Simulation summary

r2SCAN+rVV10 predicts that AlMe2Cl adsorbed on α-cristobalite SiO2(101) with 4.9 Si-CH3 per nm² (coverage 0.61 × 10¹⁴ cm⁻², molecular state) has a shortest adsorbate–surface Al–O distance of 2.08 Å, a largest Δd(Al-Cl) on adsorption of 0.040 Å and a largest Δd(Al-C) on adsorption of 0.023 Å.
r2SCAN+rVV10 predicts that a single Cl adatom on clean α-Al2O3(0001) (remark: not checked against measurements; may depend on the cell and k-mesh) has an adatom adsorption energy, E_ads = E(slab+atom) − E(slab) − E(atom) of -1.853 eV.
HSE06 on r2SCAN geometries gives an O atom (bonded to 1 Ga and 2 Zn; 2.72 Å from the defect) at an O vacancy (charge +2; the missing O was bonded to 2 Ga and 1 Zn; nearest metals Ga at 1.9 Å, Ga at 2.0 Å, Zn at 2.7 Å, Zn at 2.8 Å and Zn at 3.2 Å) in amorphous InGaZnO4 cooled from the melt at 3 K/ps (remark: such values missed their lab check; a learned potential made the glass) a ¹⁷O quadrupolar coupling constant C_Q of 5.47 MHz.
HSE06 on r2SCAN geometries gives 4H-SiC (P63mc) with Bi on 2.08% of the C sites (1.0×10²¹ cm⁻³) (periodic array of neutral dopants, site beside 4 Si (hexagonal), at the undoped r2SCAN lattice, site symmetry 3m, no spin-orbit coupling) (remark: not checked against measurements; another form is close in energy, and other methods may prefer it; the valence band edge is ill-defined) a calculated mean energy of the Bi p level in the gap (above the valence band edge) of 0.18 eV, a calculated bottom of the Bi p level in the gap (above the valence band edge) of 0.09 eV, a calculated top of the Bi p level in the gap (above the valence band edge) of 0.31 eV, an occupancy of the Bi p level in the band gap of 100 % and a share on Bi of the Bi p level in the gap of 29 %.
r2SCAN+rVV10//rev-vdW-DF2 gives MoF3 (R-3c) (remark: has imaginary modes; open d shells are described poorly without a U; only collinear orders in a small cell were searched) a total magnetic moment per formula unit of 0.00 Bohr magnetons and a maximum atomic magnetic moment μ_max of 2.46 Bohr magnetons. In experiments on it, the ordered moment is 3 μB (rhombohedral VF3 type, for Mo, approximate, neutron diffraction).
RPBE//rev-vdW-DF2 predicts that decomposition of adsorbed Co(PF2)(PF3) to adsorbed Co(PF2) and adsorbed PF3 on Al/Co-terminated CoAl(110) (remark: the saddle has no imaginary mode on a rigid slab; an earlier saddle may be higher) has a barrier height from the adsorbed reactant to the transition state of 0.26 eV.
LC-ωPBE-D3(BJ)/SMD//B3LYP-D4 predicts that Si-Si bond oxidation by H2SO5 in water (silicon cluster model SiH2(SiH3)-SiH3) (one-step oxidation mechanism, with 3 additional explicit waters, etchant as a preformed complex at 1 M) (remark: this method missed its lab check) has a ΔG‡(25 °C, largest rise from reactants or any earlier minimum) of 154.3 kJ mol⁻¹ and a log10 k (Eyring, per bond, k in s⁻¹, 25 °C, 1 M preassociated etchant) of -14.2.
r2SCAN+rVV10//rev-vdW-DF2 predicts that the surface reaction MoOCl3(ads) + BH2(ads) → MoOCl2(ads) + BH2Cl(ads) on Mo(110) (remark: the same calculation in rev-vdW-DF2 missed its lab check; only an estimate, as no saddle converged) has an energy barrier measured from the isolated adsorbed reactants of 1.27 eV.
GGA-PBEsol predicts that the Sn–vacancy pair in fcc Al (most stable configuration on the diffusion path) (remark: this method missed its lab check) has a lowest eigenvalue of the elastic dipole tensor (positive for lattice expansion) of 1.2 eV, a P2, elastic dipole tensor eigenvalue with P1 ≤ P2 ≤ P3 (positive for expansion) of 3.2 eV and a highest principal component of the elastic dipole tensor, P_max (positive for expansion of the host) of 3.3 eV.
r2SCAN ΔSCF on r2SCAN+rVV10 geometries predicts that a C atom (bonded to 2 C and N) of intact adsorbed aniline on bare (001) surface of C54-TiSi2 (adsorption density 0.64 nm⁻²) (remark: not checked against measurements; the thin slab distorts; the surface is metastable, as it has a lower form; a bond of the surface opens) has a core-level C 1s binding-energy shift (relative to C bonded to N and 2 C in gaseous aniline, after adding the adsorbate-free surface's work function) of -1.58 eV, an initial-state part of the C 1s shift (relative to C bonded to N and 2 C in gaseous aniline, after adding the adsorbate-free surface's work function) of 1.20 eV and a final-state (screening) part of the C 1s shift (relative to C bonded to N and 2 C in gaseous aniline, after adding the adsorbate-free surface's work function) of -2.78 eV.
PBE0-D3(BJ) gives gaseous Ir(hfac)(CO)2 (hfac: hexafluoroacetylacetonato) a R(Ir-O), central atom-ligand of 2.032 Å, a R(Ir-C), central atom-ligand of 1.835 Å, an IAO charge on the central Ir of 0.53 e and a QTAIM charge on the central Ir of 0.84 e.
RPBE//rev-vdW-DF2 gives O2 on Cu(111) (remark: the same calculation in rev-vdW-DF2 missed its lab check) an Ead (negative = bound) of -0.18 eV and a formation energy relative to H2O(g) and H2(g) of 4.54 eV.
LC-ωPBE-D3(BJ)/SMD//B3LYP-D4 predicts that Ge-O bond breaking by HF2⁻(aq) in GeO2 modeled as a Ge(OH)F2-OGe(OH)3 cluster (explicit solvation by 3 further H2O, 1 mol dm⁻³ etchant, by an associative mechanism) (remark: this method missed its lab check) has a Gibbs free energy of the third intermediate (adduct) relative to the separated reactants at 25 °C of -39.6 kJ mol⁻¹, a Gibbs free energy of the fourth transition state (Ge-O bond cleavage) relative to the separated reactants at 25 °C of -18.9 kJ mol⁻¹ and a product-complex free energy at 25 °C, referenced to the free reactants of -48.5 kJ mol⁻¹.
ωB97M-V//ωB97X-D3(BJ) predicts that gaseous CH2Br (name: bromomethyl radical) has a C 2p weight in the hole orbital created by vertical ionization of 72 %, a Br 4p weight in the hole orbital created by vertical ionization of 26 % and an rms radius of the orbital vacated by ionization without geometry relaxation of 1.5 Å.
LAK on r2SCAN geometries gives an O atom (bonded to 1 In and 2 Ga; 2.85 Å from the defect) at interstitial H (charge -1; as H on metal; nearest metals Zn at 1.8 Å, In at 1.9 Å, Zn at 2.8 Å, Ga at 3.0 Å and Zn at 3.2 Å) in a-In–Ga–Zn–O with cation ratio In:Ga:Zn = 1:2:1 (remark: such values missed their lab check; a learned potential made the glass; usually not the lowest form at this charge; includes a lasting rearrangement of the glass) a ¹⁷O quadrupolar coupling constant C_Q of 4.92 MHz.
r²SCAN predicts that C on the P site adjacent to H in an interstitial position in zinc blende InP (charge 0, C3v symmetry, local vibrational mode: the 2nd highest of 4, a bend or wag of H across its bond to C, 2-fold degenerate) has a harmonic vibrational frequency shift on substituting ¹³C for the defect's ¹²C of -5.7 1/cm.
r2SCAN+rVV10 predicts that hydroxylated monoclinic ZrO2(-111), with 4.5 bridging OH per nm², after adsorbing 6.0 HCl per nm² (1.33 nm² cell) (remark: a rebuilt layer, which a real surface needn't reach) has an E_VBM − E_vac of the slab of -7.78 eV and a lowest empty electronic level of the slab, measured from vacuum of -3.87 eV.
r2SCAN-D4//ωB97X-D3(BJ) predicts that the ligand redistribution SiH3N(CH3)2(g) + SiH2Cl2(g) → SiH3Cl(g) + SiH2ClN(CH3)2(g) (remark: not checked against measurements) has a singlet TS enthalpy relative to isolated reactants (T = 298 K) of 35.6 kJ mol⁻¹.
RPBE//r2SCAN+rVV10 gives the etch step (*Si)2SiF2 + HF(g) + H2O(g) → (*Si)SiF3 + *SiH + H2O(g) (HF breaking the Si-Si back bond, with H2O as the proton's relay; once the site has reacted with 1 HF) on (100) surface of Si0.5Ge0.5 in the 2×1 reconstruction with one H at each end of every dimer (reactant geometry at Si: r(Si–F) = 1.60, 1.61 Å and r(Si–Si) = 2.34, 2.35 Å, scissile bond 2.35 Å, A_cell = 1.22 nm²) (remark: r2SCAN+rVV10 missed its lab check on barriers; one random arrangement of the alloy) an Ea (from the adsorbed state) of 1.45 eV, a TS energy relative to isolated reactants of 1.30 eV and an E(TS) − E(adsorbed products) of 1.90 eV.
HSE06//r2SCAN+rVV10 gives rearranged clean β-Ga2O3(010) + 7.3 adsorbed HCl per nm² (periodic surface cell, 1.37 nm² in area) (remark: a rebuilt layer, which a real surface needn't reach) a vacuum potential energy step change from the unmodified surface, relative to the deep-slab potential of 0.17 eV.
a mean-field microkinetic model on r2SCAN+rVV10//rev-vdW-DF2 (worse than guessing on published processes) gives thermal ALD of Ru on Ru(0001) using Ru(acac)3 and H2O (doses: 10 Pa for 2 s then 100 Pa for 10 s, with 5 s purges, acac: acetylacetonate) (remark: this model missed its lab check; the model has no sink for the precursor's carbon, so any that stays limits growth) a T_min of the ALD window (scan range 50–400 °C) of 300 °C.
transition-state theory on rev-vdW-DF2//r2SCAN+rVV10 predicts that the reaction [C6H4N3]* + Mo(CO)6 → [C6H4N3]Mo(CO)5* + CO at a full inhibitor layer of benzotriazole (bound by benzotriazole + NH2* → C6H4N3* + NH3; 3.4 per nm²), less one molecule per cell, on amorphous Si3N4 film surface with NH2 and NH site densities of 4.3 and 4.3 nm⁻², respectively (1.16 nm² supercell, gas pressure 10 Pa) (remark: not checked against measurements; an unconfirmed saddle; its edge-sharing tetrahedra may be unusually reactive; one patch of a glass that a learned potential made; the separated products may be too high; the slab has a lower form; with estimated vibrations) has a log10 of the net rate per site in s⁻¹ at 150 °C, ignoring competing reactions of -10.8, a log10 of the net rate per site in s⁻¹ at 250 °C, ignoring competing reactions of -8.7 and a log10 of the net rate per site in s⁻¹ at 350 °C, ignoring competing reactions of -7.3.
r²SCAN gives Ag in an interstitial position in baddeleyite-type HfO2 (charge state +1) a mean Bader charge on 2 O atoms at 2.1 Å from the defect centre of -1.25 e, an O Bader charge (one atom, 2.2 Å from the defect center) of -1.32 e, a mean Bader charge on 2 O atoms at 2.4 Å from the defect centre of -1.29 e, a mean Bader charge on 2 Hf atoms at 2.6 Å from the defect centre of 2.59 e, an O Bader charge (one atom, 2.6 Å from the defect center) of -1.36 e and an O Bader charge (one atom, 2.8 Å from the defect center) of -1.35 e.
r2SCAN + Boltzmann transport with a constant relaxation time gives monoclinic Zr7As4 (#12) (r²SCAN geometry, b < c < a setting) (remark: this method missed its lab check on Hall coefficients for a constant mean free path; a component's sign depends on the scattering that is assumed; so anisotropic that a polycrystal's value can lie far from the mean) a 295 K ordinary Hall coeff. (low field, avg. over directions, − for electrons, + for holes) of 4.75 ×10⁻¹⁰ m³/C.